Simulation summary

GGA-PBEsol gives Nb3Zn (space group Pm-3m) a density of states within about 0.2 eV of the Fermi level of 1.241 states/eV per atom, a Drude plasma energy (mean over directions) of 6.588 eV and a resistivity times mean free path, ρλ (mean over directions) of 5.827 10⁻¹⁶ Ω m².
HSE gives NbMo (space group Cmm2) a density of states within about 0.2 eV of the Fermi level of 0.605 states/eV per atom.
rVV10 gives ScZrBi (space group P4/nmm) a density of states within about 0.2 eV of the Fermi level of 0.967 states/eV per atom.
HSE06+D3(BJ) predicts that delta-Sb2Te has a density of states within about 0.2 eV of the Fermi level of 0.074 states/eV per atom.
DFT-LDA gives Mg3In2 (space group P-3m1) (remark: doubtful) a density of states within about 0.2 eV of the Fermi level of 0.385 states/eV per atom.
AM05+U gives InGdPtGe2 (space group I-4m2) a density of states within about 0.2 eV of the Fermi level of 0.492 states/eV per atom, a spin polarisation near the Fermi level of -1.79 % and a largest spin moment on one atom of 6.935 μB.
GGA-PBEsol gives ScHfN (space group P-6m2) a density of states within about 0.2 eV of the Fermi level of 0.373 states/eV per atom, a shear modulus (Hill average) of 81.61 GPa, a Young's modulus (Hill average) of 204.1 GPa, an elastic constant C11 of 318.5 GPa, an elastic constant C12 of 85.42 GPa and an elastic constant C13 of 48.49 GPa.
GGA-PBEsol predicts that IrCu3 (space group Pmmm) has a density of states within about 0.2 eV of the Fermi level of 0.722 states/eV per atom, a mean Fermi velocity of 4.384 10⁵ m/s, a shear modulus (Hill average) of 63.46 GPa, a Young's modulus (Hill average) of 172.8 GPa, a Drude plasma energy (mean over directions) of 6.318 eV and a resistivity times mean free path, ρλ (mean over directions) of 6.922 10⁻¹⁶ Ω m².
HSE predicts that LaPtN (space group P42/mmc) has a density of states within about 0.2 eV of the Fermi level of 0.199 states/eV per atom.
WC predicts that HfWNb2C4 (space group Pmmm) has a density of states within about 0.2 eV of the Fermi level of 0.337 states/eV per atom.
LDA+SOC predicts that CdPt5P (space group P4/mmm) (on the lattice of MgPt5P) has a density of states within about 0.2 eV of the Fermi level of 0.476 states/eV per atom.
GGA-PBEsol gives Co2GaGe (space group Fm-3m) (+4.5% biaxial strain in the (001) plane) a density of states within about 0.2 eV of the Fermi level of 0.641 states/eV per atom, a mean Fermi velocity of 2.999 10⁵ m/s, a spin polarisation near the Fermi level of -4.64 %, a largest spin moment on one atom of 0.584 μB, an energy relative to the unstrained cell of 34.99 meV/atom and a mean in-plane stress, positive in tension of 9.809 GPa.